Calculated properties

SnGeO4 (Cmmm), -1.5% uniaxial strain along [001] by DFT-PBEsol → cell volume per atom 10.7 Å^3/atom
YMnAl3 (Pnma) by DFT-PBE → lattice constant a 8.375 Å, b 4.035 Å, length of lattice vector c 10.88 Å